Calculated properties

With DFT-r2SCAN, we obtain for Pr₆Zn₅ [I4/mmm] a volume of 26.4 A^3/atom.
Calculations on a HfNb₆Mo₂(110) slab [C2/m] with DFT-r2SCAN yield a WF of 3.65 eV.
Calculations on Li₅NbO₅ [C2/c] with DFT-r2SCAN yield a calculated VBM–CBM gap of 4.45 eV.
With DFT-r2SCAN, we obtain for Zr₂Co₂Zn [Immm] a B0 of 141 GPa.